At the r2SCAN+rVV10 level, trigonal RuMnLaO6 (P312, trigonal) shows an E_f of -2.27 eV/atom.
According to r2SCAN+rVV10, a (1 1 2) slab of tetragonal Ba2As (I4/mmm, tetragonal) has a work function Φ of 2.35 eV.